compound; case; method; remark; ¹⁷O quadrupole coupling constant (C_Q) [MHz]; quadrupolar asymmetry
amorphous InGaZnO4 (cooled at 270 K/ps); "O atom (bonded to 3 In and 1 Ga; 3.98 Å from the defect) at an O vacancy (charge +2; the missing O was bonded to 2 In and 2 Zn; nearest metals In at 2.2 Å, In at 2.4 Å, Zn at 2.7 Å, Zn at 2.9 Å and Zn at 3.1 Å)"; r²SCAN; "such values missed their lab check; a learned potential made the glass"; 2.50; 0.67